We ran DFT-r2SCAN on Mg8Ir2Cu [C2/m] and found that its NN Mg–Ir separation is 2.66 Å and its NN Mg–Cu separation is 2.71 Å.
We ran r2SCAN+rVV10 on Na2Sr3Br8 [C2/m] and found that its NN Na–Br separation is 2.82 Å and its NN Sr–Br separation is 2.98 Å.
We ran r2SCAN+U on T′-phase praseodymium cuprate and found that its NN Cu–O separation is 1.99 Å and its NN Pr–O separation is 2.36 Å.
We ran r2SCAN+rVV10 on K2MgTe2 [Ibam] and found that its NN Mg–Te separation is 2.80 Å and its NN K–Te separation is 3.49 Å.
We ran DFT-r2SCAN on Ca2Ni4RhGe3 [P-4m2] and found that its NN Ni–Ge separation is 2.34 Å, its NN Ni–Rh separation is 2.43 Å and its NN Ca–Ni separation is 3.04 Å.
We ran DFT-r2SCAN on Tl3HgZn2F9 [P-3m1] and found that its NN Zn–F separation is 2.02 Å, its NN Hg–F separation is 2.29 Å and its NN Tl–F separation is 2.95 Å.
We ran DFT-r2SCAN on CaPaO2N [I4/mcm] and found that its NN Pa–N separation is 2.15 Å, its NN Pa–O separation is 2.24 Å and its NN Ca–O separation is 2.53 Å.
When Y2Bi [I4/mmm] is calculated with r2SCAN+rVV10, the NN Y–Bi separation is 3.17 Å and the shortest Y–Y bond length is 3.20 Å.